LAK on r2SCAN geometries run on amorphous 1:4:1 indium-gallium-zinc oxide, O atom (bonded to 3 Ga; 3.19 Å from the defect) at an O vacancy (charge 0; the missing O was bonded to 1 In, 2 Ga and 1 Zn; nearest metals Ga at 1.5 Å, Zn at 1.8 Å, In at 2.3 Å, Ga at 2.8 Å and Zn at 3.1 Å) (remark: such values missed their lab check; a learned potential made the glass) finished: C_Q(¹⁷O) = 4.54 MHz
DD-r2SCAN run on zircon-type ZrSiO4, yttrium–lanthanum complex (Y_Zr–La_Zr), in its lowest form at each charge (remark: not checked against measurements) finished: transition level ε(+1/0) measured from the VBM = 0.84 eV, pressure coefficient of the (+1/0) transition level relative to the valence band maximum = -3 meV/GPa, rate of change with pressure of E_C − E_T for the (+1/0) level = 30 meV/GPa
optB88-vdW//rev-vdW-DF2 run on step MoO2Br2* + H* → MoO2Br* + HBr* on Mo5Si3(110) with Si termination (remark: the same calculation in rev-vdW-DF2 missed its lab check; a much lower path may exist) finished: ΔE‡ from the separately adsorbed reactants = 1.97 eV
HSE06 ΔSCF on r2SCAN+rVV10 geometries run on bare α-Al2O3 (0001) substrate, C atom (bonded to H and 2 C; one of 5 alike) of intact adsorbed aniline, coverage 0.73 per nm² (remark: not checked against measurements) finished: C 1s binding energy shift referenced to the C bonded to H and 2 C in gas-phase C6H5NH2, average of 5 such atoms = 0.82 eV
r2SCAN+rVV10 run on Sn_5 adsorbed on pristine β-Si3N4(0001), unreacted with the surface (remark: this method missed its lab check; the surface is metastable, as it has a lower form) finished: energy of the heaped or upright form relative to the flat-lying form = 1.36 eV
harmonic transition-state theory on r2SCAN+rVV10//rev-vdW-DF2 run on CH3CHCHC(CH3)O* → CH3CCHC(CH3)O* + H* on Al/Cu-terminated η2-CuAl(001) (axes b < c < a) (remark: the same calculation in rev-vdW-DF2 missed its lab check on barriers) finished: log10(k_1/s⁻¹), forward step, T = 200 °C = -1.7, log10(k_1/s⁻¹), forward step, T = 300 °C = 1.0, log10(k_1/s⁻¹), forward step, T = 400 °C = 3.0, lg(k_rev/s⁻¹) at 300 °C, site-normalised, unit coverages = 8.5, log10 of the reaction probability per gas-surface collision at 300 °C = 0.0
harmonic transition-state theory on optB88-vdW//rev-vdW-DF2 run on the reaction SiHCl3* → SiHCl2* + Cl* on Si-terminated NbSi2(10-12) precovered with 3.9 N(CH3)2 per nm², 1.53 nm² cell (remark: the same calculation in rev-vdW-DF2 missed its lab check on clean surfaces' barriers; the surface itself rearranges; the layer rearranges into a higher form than its reference, and a lower one may exist; the barrier may be too low, as DFT didn't follow the whole path) finished: lg(k_rev/s⁻¹) at 300 °C, site-normalised, unit coverages = 1.2
r2SCAN with half a core hole run on amorphous gallium-zinc oxide (1:2 Ga:Zn), O atom (neighbours Zn at 1.95 Å (which has 4 O), Zn at 1.98 Å (3 O), Ga at 2.00 Å (4 O), Zn at 2.10 Å (4 O); 2.28 Å from the defect) at an O vacancy (charge 0; the missing O was bonded to 2 Ga and 2 Zn; nearest metals Ga at 1.5 Å, Zn at 1.5 Å, Ga at 1.9 Å, Zn at 2.9 Å and Ga at 3.5 Å), 1 eV broadening, energy scale calibrated to ZnO's measured peak (remark: not checked against measurements; a learned potential made the glass) finished: oxygen K-edge photoabsorption cross section at peak 1 of 2 = 1.25 Mb, O K-edge absorption cross section at the 2nd of 2 peaks = 0.61 Mb
ωB97M-V/SMD//B3LYP-D4 run on Si-N bond breaking by acid hydrolysis (H3O⁺ in water, Si3N4 cluster model SiF3-N(SiH3)2), 6 further explicit waters, etchant at 1 mol/L, associative path (remark: this method missed its lab check; probably too high, as the hydronium must stay beside the bond) finished: Gibbs free energy of the reactant complex relative to the separated reactants at 25 °C = 31.6 kJ/mol, ΔG of TS1 for Si-O bond formation at 25 °C with respect to the separate reactants = 37.9 kJ/mol, free-energy difference at 25 °C (first intermediate, an adduct, minus separated reactants) = 20.9 kJ/mol, Gibbs free energy of the second intermediate (adduct) relative to the separated reactants at 25 °C = 23.8 kJ/mol, Gibbs energy ΔG of transition state 3 (hydrogen transfer step) with respect to infinitely separated reactants at 25 °C = 35.2 kJ/mol, relative Gibbs energy of intermediate 3 (adduct, 25 °C, separated reactants = 0) = 12.1 kJ/mol
r2SCAN run on zinc-blende GaAs in F-43m, Mg on Ga's site next to S on As's site, charge 0, C3v symmetry, atom: the defect's S, with 3 Ga and 1 Mg as neighbours finished: on-site force constant along the stiffest axis (all other atoms fixed) = 7.65 eV/Å², on-site force constant along the intermediate principal axis (all other atoms fixed) = 7.06 eV/Å², on-site force constant along the softest direction (all other atoms fixed) = 7.05 eV/Å²
r2SCAN on HSE06 geometries run on baddeleyite (ZrO2), tantalum–calcium complex (Ta_Zr–Ca_Zr), charge -2, spin 1/2, about C1 symmetry, nucleus: Zr with 7 O at 2.07 to 2.27 Å, 3.46 Å from the atom with the most spin (remark: hardly checked against measurements for such a metal; the isotropic part is numerically unsure by about 3 MHz; the isotropic part lacks core polarization; in a test radical the isotropic part was over 25% off the all-electron value) finished: a_iso(⁹¹Zr) = -4.21 MHz
HSE06 run on near-interface O interstitial at HfO2 on GaN(0001), 1.0 Å into the amorphous HfO2 from interface 1, the Ga face, (0001), of GaN against HfO2, bonded to 2 Ga + 1 N at charge +2, bonded to 1 Ga + 2 Hf at charge -2 (remark: one site in one model; the defect moves or rebonds away from this site; its depth differs with its charge; this method missed its lab check) finished: effective Hubbard correlation energy U of the defect at charge +1 = -0.18 eV